DFT results

crystal & space group & system & method & remark & result \\
\hline
NbVN2 & P3m1 & (11-20) surface, 9.3 Å film & WC & - & electron work function 3.67 eV \\
cubic antiperovskite ClNa$_{3}$O & - & - & r2SCAN & - & conduction-band effective mass 0.38 m_e \\
Al$_{2}$LaO$_{6}$Y & R32, no. 155 & - & PBEsol & - & enthalpy of formation -3.43 eV per atom \\
Mg3Cd3Zn6Se4S8 & Cm & - & PET-MAD-S 1.6 (machine-learned potential) & - & enthalpy of formation -1.06 eV per atom \\
PtTe & - & (10-10) film, about 7 Å thick, with Se for the outermost Te & LDA & - & electron work function 5.45 eV \\
NbSi$_{4}$Ta & P2, no. 3 & - & PBEsol & - & electronic density of states near the Fermi level (within about 0.4 eV) 0.306 states/eV per atom \\
InGaAl3As5 & Imm2 & - & PBEsol+D3(BJ) & doubtful: it includes the strain energy of another functional's geometry & enthalpy of formation -0.31 eV per atom \\
WGeSi & - & (001) film, about 12 Å thick ({101} on the underlying tetragonal axes) & LDA & - & electron work function 5.10 eV \\